Computed values

surface reaction Al(CH3)3Cl(ads) + RhCl2(ads) → Al(CH3)2Cl(ads) + Rh(CH3)Cl2(ads) on Rh(111) / harmonic transition-state theory on r2SCAN+rVV10//rev-vdW-DF2 (remark: the same calculation in rev-vdW-DF2 missed its lab check on barriers; only an estimate, as no saddle converged; the slab's lower magnetic state isn't used; further bonds break past the saddle) / log10 of the backward rate constant in s⁻¹ (300 °C, per site at unit coverages): -0.8
the reaction Ru(PF2)(PF3)* → Ru(PF3)* + PF2* on Ru(0001) / harmonic transition-state theory on RPBE//rev-vdW-DF2 (remark: a bond is so stretched that an adsorbate may be little more than its pieces; a ligand is bound by another atom than usual) / log10 of the backward rate constant in s⁻¹ (300 °C, per site at unit coverages): 7.0
N2* → 2 N* on O-precovered Mo(110) (10.7 O/nm²), supercell area of 1.12 nm² / harmonic transition-state theory on RPBE//rev-vdW-DF2 (remark: the layer rearranges into a higher form than its reference, and a lower one may exist; the layer has a lower arrangement that the search missed; the barrier may be far too high, as the path may not begin at the reactant's lowest pose) / log10 of the backward rate constant in s⁻¹ (300 °C, per site at unit coverages): -17.7
the reaction SiClN(CH3)2* → N(CH3)2* + SiCl* on Ni/Si-terminated NiSi(111) / harmonic transition-state theory on RPBE//rev-vdW-DF2 (remark: the saddle has no imaginary mode on a rigid slab; the barrier may be too low, as DFT didn't follow the whole path) / log10 of the backward rate constant in s⁻¹ (300 °C, per site at unit coverages): 3.5
the reaction Ru(acac)3* → Ru(CH3C(O)CC(CH3)O)(acac)2* + H* on Al-terminated RuAl(100), acac: acetylacetonate / harmonic transition-state theory on RPBE//rev-vdW-DF2 (remark: close to its periodic image, so may depend on the cell's size; a much lower path may exist) / log10 of the backward rate constant in s⁻¹ (300 °C, per site at unit coverages): -28.9
the reaction CpH* → (Cp)* + H* on Si-terminated CoSi2(111) / harmonic transition-state theory on RPBE//rev-vdW-DF2 / log10 of the backward rate constant in s⁻¹ (300 °C, per site at unit coverages): 8.1 / log10 of the reaction probability per collision from the gas (300 °C): -10.6
elementary step NbCl2* + * → NbCl* + Cl* on NbSi2(10-12) with Si termination / harmonic transition-state theory on rev-vdW-DF2 (remark: this method missed its lab check on barriers; the saddle has no imaginary mode on a rigid slab) / log10 of the backward rate constant in s⁻¹ (300 °C, per site at unit coverages): 8.6
elementary step OSiO* + * → SiO* + O* on TaSi2(10-12) with Si termination / harmonic transition-state theory on RPBE//rev-vdW-DF2 (remark: the surface itself rearranges) / log10 of the backward rate constant in s⁻¹ (300 °C, per site at unit coverages): 6.2
reaction Co(acac)3* → Co(CH3C(O)CHC(CH2)O)(acac)2* + H* on Al/Co-terminated CoAl(110), acac: acetylacetonate / harmonic transition-state theory on RPBE//rev-vdW-DF2 (remark: close to its periodic image, so may depend on the cell's size) / log10 of the backward rate constant in s⁻¹ (300 °C, per site at unit coverages): 10.8
SiHCH3(ads) → CH3(ads) + SiH(ads) on Si-terminated t-MoSi2(112) / harmonic transition-state theory on r2SCAN+rVV10//rev-vdW-DF2 (remark: the same calculation in rev-vdW-DF2 missed its lab check on barriers; the surface itself rearranges) / log10 of the backward rate constant in s⁻¹ (300 °C, per site at unit coverages): 0.5
CH3CC(ad) → CH2CC(ad) + H(ad) on β-Mo2N(001) (Mo/N-terminated) / harmonic transition-state theory on RPBE//rev-vdW-DF2 (remark: the program warned about an electronic state) / log10 of the backward rate constant in s⁻¹ (300 °C, per site at unit coverages): 5.7
reaction HI* + O* → OH* + I* on Al-terminated γ-TiAl(110) / harmonic transition-state theory on RPBE//rev-vdW-DF2 (remark: a lower minimum than the products' lies just after the saddle) / log10 of the backward rate constant in s⁻¹ (300 °C, per site at unit coverages): 7.4
splitting of Mo(CO)6* into Mo(CO)5* and CO* on the Mo3Si(110) surface with silicon as the outermost layer / harmonic transition-state theory on optB88-vdW//rev-vdW-DF2 (remark: the same calculation in rev-vdW-DF2 missed its lab check on barriers; a bond is so stretched that an adsorbate may be little more than its pieces) / log10 of the backward rate constant in s⁻¹ (300 °C, per site at unit coverages): -10.5
reaction AlCpI2* → AlI2* + (Cp)* on Al-terminated θ-CuAl2(001) / harmonic transition-state theory on rev-vdW-DF2 (remark: this method missed its lab check on barriers) / log10 of the backward rate constant in s⁻¹ (300 °C, per site at unit coverages): 6.8 / log10 of the reaction probability per collision from the gas (300 °C): 0.0
surface reaction Rh(C2H5)F5* + H* ⟶ RhF5* + C2H6* on the Al/Rh-terminated RhAl(110) slab / harmonic transition-state theory on optB88-vdW//rev-vdW-DF2 (remark: the same calculation in rev-vdW-DF2 missed its lab check on barriers; the program warned about an electronic state; only an estimate, as no saddle converged; a reactant or product has no intact minimum) / log10 of the backward rate constant in s⁻¹ (300 °C, per site at unit coverages): -15.7
reaction Al(C2H5)2(acac)* → Al(C2H5)(acac)* + C2H5* on Al/Ir-terminated IrAl(110), acac: acetylacetonate / harmonic transition-state theory on optB88-vdW//rev-vdW-DF2 (remark: the same calculation in rev-vdW-DF2 missed its lab check on barriers) / log10 of the backward rate constant in s⁻¹ (300 °C, per site at unit coverages): 1.8 / log10 of the reaction probability per collision from the gas (300 °C): 0.0